Calculated properties

## PuGe2 (No. 141)
r2SCAN meta-GGA results
average volume of plutonium atoms by Bader partitioning: 22.3 Å3
average volume of germanium atoms by Bader partitioning: 21.6 Å3

## Zr4FeZn (No. 124)
r2SCAN meta-GGA results
average volume of zirconium atoms by Bader partitioning: 19.3 Å3
average volume of iron atoms by Bader partitioning: 19.8 Å3
average volume of zinc atoms by Bader partitioning: 20.7 Å3

## Li6GeO4Br2 (No. 216)
r2SCAN meta-GGA results
average volume of lithium atoms by Bader partitioning: 3.4 Å3
average volume of germanium atoms by Bader partitioning: 7.9 Å3
average volume of oxygen atoms by Bader partitioning: 18.4 Å3
average volume of bromine atoms by Bader partitioning: 37.5 Å3

## tetragonal BaNi2As2 (I4/mmm)
r2SCAN meta-GGA results
average volume of barium atoms by Bader partitioning: 26.1 Å3
average volume of nickel atoms by Bader partitioning: 13.5 Å3
average volume of arsenic atoms by Bader partitioning: 23.6 Å3

## MnCu6Zn5 (No. 71)
r2SCAN meta-GGA results
average volume of manganese atoms by Bader partitioning: 11.7 Å3
average volume of copper atoms by Bader partitioning: 13.0 Å3
average volume of zinc atoms by Bader partitioning: 12.3 Å3

## NaZnFe2(PO4)3 (P212121)
r2SCAN+U results
average volume of sodium atoms by Bader partitioning: 8.9 Å3
average volume of zinc atoms by Bader partitioning: 9.3 Å3
average volume of iron atoms by Bader partitioning: 8.8 Å3
average volume of phosphorus atoms by Bader partitioning: 2.8 Å3
average volume of oxygen atoms by Bader partitioning: 15.8 Å3

## Hg4SiS6 (No. 9)
r2SCAN meta-GGA results
average volume of mercury atoms by Bader partitioning: 23.6 Å3
average volume of silicon atoms by Bader partitioning: 5.5 Å3
average volume of sulfur atoms by Bader partitioning: 27.1 Å3

## BaPd5Sb2 (Immm)
r2SCAN meta-GGA results
average volume of barium atoms by Bader partitioning: 25.4 Å3
average volume of palladium atoms by Bader partitioning: 19.9 Å3
average volume of antimony atoms by Bader partitioning: 21.3 Å3